Calculated properties

formula	symmetry	theory	inverse screening length μ [Å⁻¹]
Na₃TeF	Pm3̄m	a fit to the RPA's screening (on r2SCAN's bands)	1.12
BaZnGeSe4	Ama2	a fit to the RPA's screening (on r2SCAN's bands)	1.18
MoSb₂O₆	P1̄	a fit to the RPA's screening (on r2SCAN's bands)	1.32
HfAg₂Ba₂Se₅	C2/m	a fit to the RPA's screening (on r2SCAN's bands)	1.25
MoPb₂O₅	C2/m	a fit to the RPA's screening (on r2SCAN's bands)	1.27
InZn₂AgSe₄	I4̄2m	a fit to the RPA's screening (on r2SCAN's bands)	1.19
Ba₂OTe	P4/nmm	a fit to the RPA's screening (on r2SCAN's bands)	1.22
KCu2VSe4	Ama2	a fit to the RPA's screening (on r2SCAN's bands)	1.21
CuZn2GaTe4	I-42m	a fit to the RPA's screening (on r2SCAN's bands)	1.17
Ga₅AgSe₈	P4̄2m	a fit to the RPA's screening (on r2SCAN's bands)	1.20
chalcopyrite-type ZnSiP₂	-	a fit to the RPA's screening (on r2SCAN's bands)	1.26
In₂Ca₂S₅	P3̄m1	a fit to the RPA's screening (on r2SCAN's bands)	1.22
chalcopyrite SnBeAs₂	-	a fit to the RPA's screening (on r2SCAN's bands)	1.21
Ca3WO6	P21/c	a fit to the RPA's screening (on r2SCAN's bands)	1.41
In4AsP3	Amm2	a fit to the RPA's screening (on r2SCAN's bands)	1.18
Mg3CdS4	P-43m	a fit to the RPA's screening (on r2SCAN's bands)	1.21
HgTl₂SiSe₄	I4̄2m	a fit to the RPA's screening (on r2SCAN's bands)	1.19
Al₂Ca₄Si₂O₁₁	C2	a fit to the RPA's screening (on r2SCAN's bands)	1.47
InYSe₃	R3m	a fit to the RPA's screening (on r2SCAN's bands)	1.19
AgAsO₂	C2	a fit to the RPA's screening (on r2SCAN's bands)	1.32
Mo₂NdNaO₈	I4̄	a fit to the RPA's screening (on r2SCAN's bands)	1.37
NbBO₄	I4₁/amd	a fit to the RPA's screening (on r2SCAN's bands)	1.50
ZnIn2SnP4	I-42m	a fit to the RPA's screening (on r2SCAN's bands)	1.20
GaInZn₃O₆	R3m	a fit to the RPA's screening (on r2SCAN's bands)	1.41